Calculated properties

## wurtzite AlN in P63mc, Cr on Al's site, charge +2, spin 1/2, about Cs symmetry, nucleus: Al with 4 N at 1.87 to 1.97 Å, 3.16 Å from the atom with the most spin, mean of 2 alike
r²SCAN on HSE06 geometries results
remark: the isotropic part lacks core polarization
²⁷Al Fermi contact coupling A_iso: 14.8 MHz
axial part b of the aluminum-27 hyperfine interaction (A∥ = A_iso + 2b): 1.50 MHz